Computed values

rev-vdW-DF2 predicts that the band of the O-H stretch of OH bonded to Si (2 modes per cell) at the reacting site before the step O-H* + MoO2Cl2 → O-MoO2Cl* + HCl on dimerized Si(100)-(2×1) slab with one Si–OH and one Si–H bond per dimer (all Si–OH on the same side of the row) (1.2 nm² cell) has a mean internuclear distance r of the bonds taking part in the stretch of 0.974 Å.

PBEsol gives the band of the C-C stretch of CH bonded to two C (mixed with the bend of CH bonded to two C; skeletal bend at Si bonded to C and three O; the 3rd highest in wavenumber of 4 such; one mode per cell) at the reacting site after the step O-H* + SiPh(OMe)3 → O-SiPh(OMe)2* + MeOH on Q³ α-cristobalite SiO2(101) surface (4.9 SiOH nm⁻²) (1.6 nm² cell) (remark: the product may have lower forms) a mean internuclear distance r of the bonds taking part in the stretch of 1.403 Å.